When the gas-phase ligand-exchange reaction NiCl2 + Al(C2H5)3 → Ni(C2H5)Cl + Al(C2H5)2Cl is calculated with r²SCAN-D4//ωB97X-D3(BJ) (remark: not checked against measurements), the enthalpy of the singlet transition state for step 2 of 2 relative to the separated reactants at 298 K is -130.7 kJ/mol. We ran ωB97M-V//r²SCAN+rVV10 on the reaction CH3* + H* → CH4(g) (recombinative desorption) at two bonded surface atoms (Ga-CH3 and N-H) on (10-10)-oriented GaN with an otherwise clean surface and −1.5% in-plane biaxial strain (1.28 nm² surface cell) (remark: not checked against measurements) and found that its energy of reaction to the separated products is 1.79 eV, its surface reaction energy excluding product desorption is 1.50 eV and its desorption energy E_des (gaseous product) is 0.29 eV. We ran binary-encounter-Bethe (BEB) theory on G0W0 levels//ωB97X-D3(BJ) on gaseous SnF2(OH)2 (name: difluorodihydroxotin) (remark: not checked against measurements) and found that its electron-impact ionisation rate coefficient for Maxwellian electrons at kT = 2 eV is 4.8e-17 m³/s, its electron-impact ionisation rate coefficient for Maxwellian electrons at kT = 3 eV is 6.7e-16 m³/s, its electron-impact ionisation rate coefficient for Maxwellian electrons at kT = 5 eV is 6.5e-15 m³/s and its electron-impact ionisation rate coefficient for Maxwellian electrons at kT = 10 eV is 4.6e-14 m³/s. We ran r²SCAN+rVV10//rev-vdW-DF2 on the reaction Ir(MeCp)(chd)* → Ir(chd)* + (MeCp)* on Ir(111) precovered with 5.6 CO per nm² (1.61 nm² cell, chd: 1,3-cyclohexadiene) (remark: the same calculation in rev-vdW-DF2 missed its lab check on clean surfaces' barriers; the clean surface's value is doubtful; DFT didn't follow the whole path; it binds differently on the clean surface; the clean surface's cell may differ in width) and found that its transition-state destabilization relative to the clean surface, both energies referenced to the gas (positive = less stable) is 0.89 eV. When the reaction Al* + F* + CH3OH(g) → Al(OCH3)* + HF(g) at a top Al atom (originally bonded to 3 F and 3 O) on α-Al2O3(0001) slab with a fluorinated surface holding 10.2 F per nm² (rebuilt surface, 1.37 nm² simulation cell) is calculated with rev-vdW-DF2//r²SCAN+rVV10 (remark: not checked against measurements; the surface has many rebuilt forms, and lower ones may exist), the ΔE of ligand uptake is -0.49 eV. When B on Ga's site in GaAl7N8 in Cm (an ordered alloy, in the growth that favours it most, with chemical potentials relative to the elements of -1.45 eV for B and 0 eV for Ga) is calculated with r²SCAN with HSE06 band edges + a polaron self-interaction correction (remark: not checked against measurements), the defect formation energy at the valence band maximum (q = +1) is 1.24 eV. When the polar orthorhombic Pca21 phase of HfO2 in which strontium replaces 6.25% of the cations, filling consecutive cation planes normal to c one at a time, and 3.12% of the oxygen atoms are removed for charge balance (homogeneous switching, Pca2_1 → Pbcm → Pca2_1 with O crossing the cation planes, stress-free Hf30Sr2O62 cell) is calculated with GGA-PBEsol (remark: the same calculation in r2SCAN+rVV10 missed its lab check; real films switch at far lower fields), the intrinsic coercive field for forward switching, from the steepest slope of the energy path is 21.1 MV/cm and the ideal coercive field from the steepest point of the switching energy profile, backward is 20.1 MV/cm. When an O atom (bonded to 4 Zn; 3.04 Å from the defect) at an O vacancy (charge +2; the missing O was bonded to 4 Zn; nearest metals Zn at 1.6 Å, Zn at 1.9 Å, Zn at 2.2 Å, Zn at 2.5 Å and Zn at 3.1 Å) in amorphous Ga-Zn oxide (Ga:Zn = 1:5) is calculated with r²SCAN (remark: such values missed their lab check; a learned potential made the glass; includes a lasting rearrangement of the glass; the sign means little, as η is near 1), the ¹⁷O C_Q is 1.60 MHz and the η_Q is 0.91.